Calculated properties

## cubic ZnMg3N (Pm-3m, #221)
r2SCAN+rVV10 results
density: 3.32 g/cm³
energy above competing phases: 136 meV/atom
cohesive energy: 2.78 eV/atom
states at Fermi level: 0.32 per eV per atom

## trigonal Ti35N36 (P3m1, #156)
DFT (PBEsol) results
magnetic moment: 0.00 μB per atom